stishovite (SiO2) (space group P42/mnm) by DFT (PBE) (remark: doubtful: it includes the strain energy of another functional's geometry) => relative total energy (Cc phase taken as zero) 48.04 meV atom⁻¹